Calculated properties

Q: What does DFT-PBEsol give for randomly located boron interstitial defects (B_i) in W (tungsten) (space group Im3̄m) (3.0 per 100 lattice sites)?
A: The theoretical density is 19.3 g/cm3 and the (V − V_perfect)/V_perfect at equal number of lattice sites (uncertainty ≥ 0.5 pp) is 1.8 %.

Task: estimate the r2SCAN+rVV10 result for tetragonal (P42/nmc) Hf₀.₅Zr₀.₅O₂ doped with 6.25 at.% Ge (cation basis) (clamped to the polar phase's (001) plane at -3% biaxial strain, in its own lowest orientation, one quasi-random Hf15Zr15Ge2O64 cell) (remark: the tetragonal cell is distorted, and is tetragonal only on average).
Answer: calculated density 8.237 g/cm3 and effective polar phonon frequency ω_eff 273 cm⁻¹

Task: estimate the r2SCAN+rVV10 result for Ga-doped wurtzite Al₀.₇₅Sc₀.₂₅N with Ga on 8.33% of cation sites ((0001) film at +3% biaxial strain, one quasi-random Al32Sc12Ga4N48 cell).
Answer: calculated density 3.513 g/cm3, effective polar phonon frequency for E ⊥ c 580 cm⁻¹ and effective polar-mode frequency along the c-axis 460 cm⁻¹

Task: estimate the r2SCAN+rVV10 result for Gd-doped wurtzite GaN with Gd on 8.33% of cation sites ((0001) film at 0% biaxial strain, one quasi-random Ga44Gd4N48 cell).
Answer: calculated density 6.390 g/cm3, effective polar phonon frequency for E ⊥ c 532 cm⁻¹ and effective polar-mode frequency along the c-axis 495 cm⁻¹

Q: What does r2SCAN+rVV10 give for Zn-doped wurtzite BeO with Zn on 16.7% of cation sites (stress-free, one quasi-random Be40Zn8O48 cell)?
A: The calculated density is 3.787 g/cm3, the effective polar phonon frequency for E ⊥ c is 645 cm⁻¹ and the effective polar-mode frequency along the c-axis is 607 cm⁻¹.

Task: estimate the r2SCAN+rVV10 result for Gd-doped wurtzite Al₀.₇₅Sc₀.₂₅N with Gd on 16.7% of cation sites (stress-free, one quasi-random Al28Sc12Gd8N48 cell).
Answer: calculated density 4.494 g/cm3, effective polar phonon frequency for E ⊥ c 553 cm⁻¹ and effective polar-mode frequency along the c-axis 447 cm⁻¹

Q: What does rev-vdW-DF2 give for solid Cu(C9H27Si4)(C5H8N2) (C9H27Si4 has SMILES C[Si](C)(C)[Si-]([Si](C)(C)C)[Si](C)(C)C, C5H8N2 has SMILES Cn1[c-][n+](C)cc1) (molecular crystal, space group C2/c, 4 formula units per primitive cell)?
A: The crystal density is 1.175 g/cm3 and the lattice repeat distance along the unique axis is 8.624 Å.

Q: What does rev-vdW-DF2 give for the BiCl₃ crystal (molecular crystal, space group Pnma) (remark: the crystal's bond lengths may be wrong, to judge by measurements)?
A: The crystal density is 5.014 g/cm3, the minimum lattice parameter, min(a, b, c) is 6.295 Å, the length of the second-longest crystallographic axis is 7.540 Å, the largest lattice constant is 8.800 Å and the lowest zone-center optical phonon frequency is 27 cm⁻¹.

Task: estimate the r2SCAN+rVV10 result for (Mg, Hf)-codoped w-AlN with Mg on 16.7% and Hf on 16.7% of cation sites ((0001) film at -3% biaxial strain, one quasi-random Al32Mg8Hf8N48 cell).
Answer: calculated density 4.949 g/cm3, effective polar phonon frequency for E ⊥ c 634 cm⁻¹ and effective polar-mode frequency along the c-axis 557 cm⁻¹

Q: What does rev-vdW-DF2 give for solid Ru(C12H17O)(C5Me5) (C12H17O has SMILES C=C(C)C=C1C=C([O-])CC(C)(C)C1) (molecular crystal, space group P21/c, 4 formula units per primitive cell)?
A: The crystal density is 1.398 g/cm3 and the lattice repeat distance along the unique axis is 13.392 Å.

Q: What does r2SCAN+rVV10 give for monoclinic HfO₂, space group P21/c, with Y on 6.25% and Ta on 6.25% of cation sites (clamped to the polar phase's (001) plane at +2% biaxial strain, in its own lowest orientation, one quasi-random Hf28Y2Ta2O64 cell)?
A: The calculated density is 9.829 g/cm3 and the effective polar phonon frequency ω_eff is 340 cm⁻¹.

Q: What does r2SCAN+rVV10 give for Zn-doped tetragonal (P42/nmc) HfO₂ with Zn on 9.38% of cation sites and compensating vacancies on 4.69% of O sites (stress-free, one quasi-random Hf29Zn3O61 cell) (remark: the tetragonal cell is distorted, and is tetragonal only on average)?
A: The calculated density is 10.067 g/cm3 and the effective polar phonon frequency ω_eff is 277 cm⁻¹.

Task: estimate the r2SCAN+rVV10 result for monoclinic HfO₂, space group P21/c, with Sc on 3.12% and Ta on 3.12% of cation sites (stress-free, one quasi-random Hf30ScTaO64 cell).
Answer: calculated density 10.038 g/cm3 and effective polar phonon frequency ω_eff 346 cm⁻¹

Q: What does DFT-PBEsol give for structurally amorphous V₃Si (melt-quenched) (remark: a learned potential made the glass)?
A: The mass per unit volume is 5.75 g/cm3 and the volume change from the Pm-3n crystal with as many atoms (uncertain by 0.5 points or more) is 4 %.

Q: What does r2SCAN+rVV10 give for monoclinic P21/c HfO₂ with 9.38% cation-site Mn doping and 4.69% of O sites vacant for charge compensation (stress-free, one quasi-random Hf29Mn3O61 cell)?
A: The calculated density is 9.572 g/cm3 and the effective polar phonon frequency ω_eff is 341 cm⁻¹.

Q: What does r2SCAN+rVV10 give for Zr-doped wurtzite GaN with Zr on 12.5% of cation sites and charge-compensating vacancies on 4.17% of cation sites (stress-free, one quasi-random Ga40Zr6N48 cell)?
A: The calculated density is 5.906 g/cm3, the effective polar phonon frequency for E ⊥ c is 539 cm⁻¹ and the effective polar-mode frequency along the c-axis is 415 cm⁻¹.